At the r2SCAN meta-GGA level, Ca3PdPt6B2 (space group R-3m) shows an electrons per atom (filled shells, Pd 4d) of 9.5, a band centre from the Fermi level (filled shells, Pd 4d) of -2.61 eV, an electrons per atom (filled shells, Pt 5d) of 9.0, a band centre from the Fermi level (filled shells, Pt 5d) of -3.75 eV, an electrons per atom (filled shells, B 2p) of 2.6 and a band centre from the Fermi level (filled shells, B 2p) of -5.38 eV.
At the r²SCAN+U level, K3Ni(CO3)(PO4) (space group #59) shows an electrons per atom (filled shells, P 3p) of 1.1, a band centre from the valence band top (filled shells, P 3p) of -4.82 eV, an electrons per atom (filled shells, O 2p) of 5.0 and a band centre from the valence band top (filled shells, O 2p) of -2.79 eV.
At the r2SCAN meta-GGA level, Ti3IrPtIn3 (space group P-6) shows an electrons per atom (filled shells, In 5s) of 1.1, a band centre from the Fermi level (filled shells, In 5s) of -6.33 eV, an electrons per atom (filled shells, In 5p) of 2.4 and a band centre from the Fermi level (filled shells, In 5p) of -3.45 eV.
According to r2SCAN meta-GGA, Hf6CrGa2 (space group P-62m) has an electrons per atom (filled shells, Hf 5d) of 3.0, a band centre from the Fermi level (filled shells, Hf 5d) of -1.60 eV, an electrons per atom (filled shells, Cr 3d) of 5.1, a band centre from the Fermi level (filled shells, Cr 3d) of -1.97 eV, an electrons per atom (filled shells, Ga 4s) of 1.1 and a band centre from the Fermi level (filled shells, Ga 4s) of -6.58 eV.
According to r2SCAN meta-GGA, YSb3O9 (space group #63) has an electrons per atom (filled shells, Y 4d) of 1.0, a band centre from the valence band top (filled shells, Y 4d) of -2.88 eV, an electrons per atom (filled shells, Sb 5s) of 0.7, a band centre from the valence band top (filled shells, Sb 5s) of -8.21 eV, an electrons per atom (filled shells, Sb 5p) of 1.1 and a band centre from the valence band top (filled shells, Sb 5p) of -4.78 eV.
At the r²SCAN+rVV10 level, K3Np2PuSe6 (space group C2/m) shows an electrons per atom (filled shells, Pu 5f) of 5.3, a band centre from the valence band top (filled shells, Pu 5f) of -0.86 eV, an electrons per atom (filled shells, Se 4p) of 4.7 and a band centre from the valence band top (filled shells, Se 4p) of -2.70 eV.
According to r²SCAN+rVV10, ordered WTe0.5S1.5 (space group #187) has an electrons per atom (filled shells, S 3p) of 4.3 and a band centre from the valence band top (filled shells, S 3p) of -5.08 eV.
According to r2SCAN meta-GGA, ordered Ba0.5Ca0.5ZnIn (space group #164) has an electrons per atom (filled shells, In 5p) of 3.4 and a band centre from the Fermi level (filled shells, In 5p) of -1.70 eV.
According to r²SCAN+rVV10, BaRh2Bi2 (space group #70) has an electrons per atom (filled shells, Ba 5p) of 6.0, a band centre from the Fermi level (filled shells, Ba 5p) of -13.79 eV, an electrons per atom (filled shells, Rh 4d) of 8.6, a band centre from the Fermi level (filled shells, Rh 4d) of -2.20 eV, an electrons per atom (filled shells, Bi 6s) of 1.7 and a band centre from the Fermi level (filled shells, Bi 6s) of -11.38 eV.
According to r2SCAN meta-GGA, ordered Rb0.5K0.5GaF4 (space group #82) has an electrons per atom (filled shells, Ga 4p) of 0.6, a band centre from the valence band top (filled shells, Ga 4p) of -1.92 eV, an electrons per atom (filled shells, F 2p) of 5.7 and a band centre from the valence band top (filled shells, F 2p) of -0.86 eV.
According to r²SCAN+U, Co4InO8 (space group Cm) has an electrons per atom (filled shells, Co 3d) of 7.1, a band centre from the valence band top (filled shells, Co 3d) of -2.38 eV, an electrons per atom (filled shells, In 5s) of 0.5, a band centre from the valence band top (filled shells, In 5s) of -5.49 eV, an electrons per atom (filled shells, In 5p) of 0.7 and a band centre from the valence band top (filled shells, In 5p) of -4.36 eV.
According to r2SCAN meta-GGA, Y3Mg2Au3 (space group #193) has an electrons per atom (filled shells, Y 4d) of 2.2, a band centre from the Fermi level (filled shells, Y 4d) of -2.14 eV, an electrons per atom (filled shells, Au 5d) of 9.6 and a band centre from the Fermi level (filled shells, Au 5d) of -5.17 eV.
At the r2SCAN meta-GGA level, Ca2Zn3Ga4Sn (space group #115) shows an electrons per atom (filled shells, Zn 3d) of 9.9, a band centre from the Fermi level (filled shells, Zn 3d) of -7.79 eV, an electrons per atom (filled shells, Ga 4s) of 1.4, a band centre from the Fermi level (filled shells, Ga 4s) of -6.50 eV, an electrons per atom (filled shells, Ga 4p) of 2.9 and a band centre from the Fermi level (filled shells, Ga 4p) of -3.05 eV.
At the r²SCAN+U level, ZrVF6 (space group #225) shows an electrons per atom (filled shells, Zr 4d) of 1.5, a band centre from the valence band top (filled shells, Zr 4d) of -7.45 eV, an electrons per atom (filled shells, V 3d) of 3.3, a band centre from the valence band top (filled shells, V 3d) of -0.75 eV, an electrons per atom (filled shells, F 2p) of 5.6 and a band centre from the valence band top (filled shells, F 2p) of -6.49 eV.
According to r²SCAN+rVV10, LaYSbTe (space group #160) has an electrons per atom (filled shells, La 5d) of 2.1, an electrons per atom (filled shells, La 4f) of 0.2, a band centre from the Fermi level (filled shells, La 4f) of -2.07 eV, an electrons per atom (filled shells, Y 4d) of 2.0, an electrons per atom (filled shells, Sb 5s) of 1.5 and a band centre from the Fermi level (filled shells, Sb 5s) of -9.63 eV.
According to r2SCAN meta-GGA, PtIn6Si2O9 (space group #225) has an electrons per atom (filled shells, Si 3p) of 0.9, a band centre from the valence band top (filled shells, Si 3p) of -5.83 eV, an electrons per atom (filled shells, O 2p) of 5.0 and a band centre from the valence band top (filled shells, O 2p) of -4.22 eV.
At the r2SCAN meta-GGA level, ordered inverse spinel Zn2TiO4 shows an electrons per atom (filled shells, Zn 3d) of 9.9, a band centre from the valence band top (filled shells, Zn 3d) of -4.37 eV, an electrons per atom (filled shells, Ti 3d) of 1.9, a band centre from the valence band top (filled shells, Ti 3d) of -3.52 eV, an electrons per atom (filled shells, O 2p) of 5.1 and a band centre from the valence band top (filled shells, O 2p) of -2.76 eV.
At the r²SCAN+rVV10 level, Tl2PdI2Cl4 (space group #12) shows an electrons per atom (filled shells, Tl 6s) of 2.0, a band centre from the valence band top (filled shells, Tl 6s) of -3.85 eV, an electrons per atom (filled shells, Tl 6p) of 0.8, an electrons per atom (filled shells, Pd 4d) of 8.7, a band centre from the valence band top (filled shells, Pd 4d) of -2.96 eV and an electrons per atom (filled shells, I 5p) of 5.0.
At the r²SCAN+rVV10 level, Tl5NpS4 (space group #12) shows an electrons per atom (filled shells, S 3p) of 4.6 and a band centre from the Fermi level (filled shells, S 3p) of -3.19 eV.
At the r²SCAN+U level, AgCuNiF6 (space group #2) shows an electrons per atom (filled shells, Ag 4d) of 9.3, a band centre from the valence band top (filled shells, Ag 4d) of -2.42 eV, an electrons per atom (filled shells, Cu 3d) of 9.1, a band centre from the valence band top (filled shells, Cu 3d) of -3.35 eV, an electrons per atom (filled shells, Ni 3d) of 8.1 and a band centre from the valence band top (filled shells, Ni 3d) of -2.26 eV.
At the r²SCAN+rVV10 level, BaSr2Bi2 (space group P-3m1) shows an electrons per atom (filled shells, Ba 5p) of 6.0, a band centre from the valence band top (filled shells, Ba 5p) of -13.49 eV, an electrons per atom (filled shells, Bi 6s) of 1.8, a band centre from the valence band top (filled shells, Bi 6s) of -9.45 eV, an electrons per atom (filled shells, Bi 6p) of 5.0 and a band centre from the valence band top (filled shells, Bi 6p) of -0.88 eV.
According to r²SCAN+rVV10, C18H4CuF10N2O4 (space group P-1) has an electrons per atom (filled shells, N 2p) of 3.2, a band centre from the valence band top (filled shells, N 2p) of -5.27 eV, an electrons per atom (filled shells, H 1s) of 0.6, a band centre from the valence band top (filled shells, H 1s) of -6.40 eV, an electrons per atom (filled shells, F 2p) of 5.2 and a band centre from the valence band top (filled shells, F 2p) of -6.23 eV.
According to r2SCAN meta-GGA, Sc6CP3 (space group P21/c) has an electrons per atom (filled shells, Sc 3d) of 1.9, a band centre from the Fermi level (filled shells, Sc 3d) of -2.23 eV, an electrons per atom (filled shells, C 2p) of 3.5, a band centre from the Fermi level (filled shells, C 2p) of -2.62 eV, an electrons per atom (filled shells, P 3p) of 4.1 and a band centre from the Fermi level (filled shells, P 3p) of -3.49 eV.
At the r2SCAN meta-GGA level, ErAgSn (space group #186) shows an electrons per atom (filled shells, Sn 5p) of 3.3 and a band centre from the Fermi level (filled shells, Sn 5p) of -2.75 eV.